Computed values

According to r²SCAN, a neutral La vacancy (13-fold site) in La2RhPtZn4 (Amm2) (32-atom cell, from the pure elements) has an energy of formation of 3.17 eV.

At the HSE06 level, Ba3WO6 (tribarium tungstate) (C2/m) shows a lattice parameter along the a axis of 10.52 Å, a lattice parameter b of 6.113 Å, a c of 6.286 Å, a crystal density of 6.814 g/cm^3, a mean nearest-neighbour distance of 2.142 Å and a conventional unit-cell parameter β of 123.5 °.